DFT results

* Mo(110) bearing 0.5 ML O at threefold hollow sites in a (2×1) arrangement, band of the symmetric N-H stretch of weakly hydrogen-bonded NH2 bonded to two Mo (one mode per cell) at the reacting site after the step NH3 → NH2* + H* (NH3 dissociates at a bond to H), 1.1 nm² cell: rev-vdW-DF2 (remark: the product may have lower forms) average length of the bonds undergoing the stretching vibration 1.030 Å